DFT results

According to r²SCAN on HSE06 geometries, a substitutional Be impurity at the Zr site in monoclinic zirconia (#14) (charge -1, spin 1/2, about C1 symmetry, nucleus: Zr with 7 O at 2.05 to 2.21 Å, 2.2 Å from the atom with the most spin) (remark: this charge is never the stable one; the isotropic part lacks core polarization; in a test radical the isotropic part was over 25% off the all-electron value) has a ⁹¹Zr anisotropic hyperfine coupling constant b (A∥ = a + 2b) of -0.82 MHz.
At the hybrid DFT (HSE06) level, a defect pair of a vacant O site and a substitutional W impurity at the Hf site in ordered Hf0.5Zr0.5O2 (#7) (polar orthorhombic phase, Hf and Zr in alternate (001) planes, charge +1, spin 1/2, on the O site with 2 Hf and 2 Zr at a mean 2.19 Å, about C1 symmetry, nucleus: Zr with 7 O at 2.02 to 2.27 Å, 3.44 Å from the atom with the most spin) (remark: hardly checked against measurements for such a metal; the isotropic part lacks core polarization) shows a ⁹¹Zr anisotropic hyperfine coupling constant b (A∥ = a + 2b) of -0.48 MHz.